Calculations on the Mössbauer hyperfine parameters of 193Ir in monoclinic IrGaSr₃O₇ [Cm] with r2SCAN yield a mean isomer shift against Ir metal of -0.41 mm/s. Calculations on the Mössbauer hyperfine parameters of 193Ir in tetragonal Ir₄NiW₅ [P4/mmm] with r2SCAN yield a mean isomer shift against Ir metal of 0.78 mm/s. With r2SCAN, we obtain for the 193Ir Mössbauer spectrum of Ca2Ir2ZnGe3 [Cm] a mean isomer shift against Ir metal of 0.52 mm/s. Calculations on the Mössbauer hyperfine parameters of 193Ir in monoclinic Ir₅Co₂La₁₂ [C2/m] with r2SCAN yield a mean isomer shift against Ir metal of 3.04 mm/s. Calculations on the Mössbauer hyperfine parameters of 193Ir in monoclinic Al₇Ir₄La₃ [C2/m] with r2SCAN yield a mean isomer shift against Ir metal of 1.27 mm/s. Calculations on the 193Ir Mössbauer spectrum of ZrTi5Ir6 [Immm] with r2SCAN yield a mean isomer shift against Ir metal of 1.23 mm/s. Calculations on the Mössbauer hyperfine parameters of 193Ir in orthorhombic Ir₃Rh₃W₂ [Amm2] with r2SCAN yield a mean isomer shift against Ir metal of 0.69 mm/s. With r2SCAN, we obtain for the Mössbauer hyperfine parameters of 193Ir in tetragonal Ga₄CuIr₃La₂ [P4̄m2] a mean isomer shift against Ir metal of 0.92 mm/s. Calculations on the Mössbauer hyperfine parameters of 193Ir in cubic Ir₇Hf₄Ge₆ [Im3̄m] with r2SCAN yield a mean isomer shift against Ir metal of -0.40 mm/s. Calculations on the Mössbauer hyperfine parameters of 193Ir in orthorhombic Ir₅NpP₂ [Immm] with r2SCAN yield a mean isomer shift against Ir metal of -0.24 mm/s. With r2SCAN, we obtain for the Mössbauer hyperfine parameters of 193Ir in tetragonal Ir₅Mg₂SiB₂ [P4/mbm] a mean isomer shift against Ir metal of -0.45 mm/s. Calculations on the Mössbauer hyperfine parameters of 193Ir in hexagonal Ga₆Ir₄Y [P6̄m2] with r2SCAN yield a mean isomer shift against Ir metal of 0.52 mm/s. With r2SCAN, we obtain for the Mössbauer hyperfine parameters of 193Ir in tetragonal AgIr₃La₂Sb₄ [P4̄m2] a mean isomer shift against Ir metal of -0.43 mm/s. With r2SCAN, we obtain for the 193Ir Mössbauer spectrum of WIr8 [I4/mmm] a mean isomer shift against Ir metal of 0.19 mm/s. With r2SCAN, we obtain for the 193Ir Mössbauer spectrum of Fe3Rh2Ir3 [Pmmm] a mean isomer shift against Ir metal of 0.59 mm/s. Calculations on the Mössbauer hyperfine parameters of 193Ir in orthorhombic Ir₂Ti [Cmmm] with r2SCAN yield a mean isomer shift against Ir metal of 0.84 mm/s.